Simulation summary

Crystal; Space group; System; Method; Result
Co-Cu compound Co5Cu; P-6m2, no. 187; (11-20)-oriented surface, 7.4 Å thick layer; r²SCAN; "average nearest-neighbor distance ⟨dNN⟩ 2.380 angstrom; vertical distance between the film's topmost and bottommost nuclei 6.147 angstrom; min. internuclear distance 2.359 angstrom"
(010)-oriented AuSrSbSe3 surface; P21/m, no. 11; 8.0 Å thick layer; GGA-PBEsol; "average nearest-neighbor distance ⟨dNN⟩ 2.612 angstrom; vertical distance between the film's topmost and bottommost nuclei 7.285 angstrom; min. internuclear distance 2.419 angstrom"
RuCu5; C2/m; (100) surface, 3.8 Å film; r²SCAN; "average nearest-neighbor distance ⟨dNN⟩ 2.464 angstrom; vertical distance between the film's topmost and bottommost nuclei 2.446 angstrom; min. internuclear distance 2.446 angstrom"
Mg-Zn compound Mg5Zn; R32, no. 155; (10-10)-oriented surface, 6.2 Å thick layer; r²SCAN; "average nearest-neighbor distance ⟨dNN⟩ 2.759 angstrom; vertical distance between the film's topmost and bottommost nuclei 5.094 angstrom; min. internuclear distance 2.651 angstrom"
(001)-oriented pseudobrookite-type TiSc2O5 surface; -; 10.0 Å thick layer; HSE; "average nearest-neighbor distance ⟨dNN⟩ 1.913 angstrom; vertical distance between the film's topmost and bottommost nuclei 8.063 angstrom; min. internuclear distance 1.731 angstrom"
Sc2Ru3In; Cmmm; (100) surface, 4.4 Å film; r²SCAN; "average nearest-neighbor distance ⟨dNN⟩ 2.587 angstrom; vertical distance between the film's topmost and bottommost nuclei 3.003 angstrom; min. internuclear distance 2.396 angstrom"
ytterbium iron germanide (YbFe4Ge2); P42/mnm, no. 136; (001)-oriented surface, 9.4 Å thick layer; GGA-PBEsol; "average nearest-neighbor distance ⟨dNN⟩ 2.438 angstrom; vertical distance between the film's topmost and bottommost nuclei 8.072 angstrom; min. internuclear distance 2.320 angstrom"
(010)-oriented Ge3Se2Te surface; P21/m, no. 11; 8.1 Å thick layer; GGA-PBEsol; "average nearest-neighbor distance ⟨dNN⟩ 2.602 angstrom; vertical distance between the film's topmost and bottommost nuclei 6.220 angstrom; min. internuclear distance 2.522 angstrom"
(010)-oriented ordered Mg0.5Hg0.5S surface; Cm, no. 8; 3.8 Å thick layer; GGA-PBEsol; "average nearest-neighbor distance ⟨dNN⟩ 2.379 angstrom; vertical distance between the film's topmost and bottommost nuclei 2.599 angstrom; min. internuclear distance 2.365 angstrom"
La-Ru-Au compound La4RuAu; C2/c, no. 15; (110)-oriented surface, 13.9 Å thick layer; r²SCAN; "average nearest-neighbor distance ⟨dNN⟩ 2.927 angstrom; vertical distance between the film's topmost and bottommost nuclei 12.41 angstrom; min. internuclear distance 2.741 angstrom"
PtAuSn4; P4/mmm; (101) surface, 3.8 Å film; r²SCAN; "average nearest-neighbor distance ⟨dNN⟩ 2.772 angstrom; vertical distance between the film's topmost and bottommost nuclei 1.899 angstrom; min. internuclear distance 2.726 angstrom"
(010)-oriented ordered La2Br2.5Cl0.5 surface; C2/m, no. 12; 8.0 Å thick layer; r²SCAN; "average nearest-neighbor distance ⟨dNN⟩ 2.908 angstrom; vertical distance between the film's topmost and bottommost nuclei 6.500 angstrom; min. internuclear distance 2.739 angstrom"
Hf-Pt-Ni-Zn compound HfPtNiZn; I-4m2, no. 119; (100)-oriented surface, 9.9 Å thick layer; r²SCAN; "average nearest-neighbor distance ⟨dNN⟩ 2.647 angstrom; vertical distance between the film's topmost and bottommost nuclei 8.282 angstrom; min. internuclear distance 2.526 angstrom"
(010)-oriented In5P2As2Sb surface; Cm, no. 8; 4.3 Å thick layer; HSE; "average nearest-neighbor distance ⟨dNN⟩ 2.548 angstrom; vertical distance between the film's topmost and bottommost nuclei 3.340 angstrom; min. internuclear distance 2.488 angstrom"
palladium selenide (Pd2Se3); Cmcm, no. 63; 2D sheet, 2-layer; HSE06+D3; "average nearest-neighbor distance ⟨dNN⟩ 2.413 angstrom; thickness between the outermost atoms 10.24 angstrom; mean interlayer distance 6.436 angstrom"
Mg-La-Pd-In compound MgLaPd4In2; R-3m, no. 166; (11-20)-oriented surface, 11.3 Å thick layer; r²SCAN; "average nearest-neighbor distance ⟨dNN⟩ 2.736 angstrom; vertical distance between the film's topmost and bottommost nuclei 9.278 angstrom; min. internuclear distance 2.616 angstrom"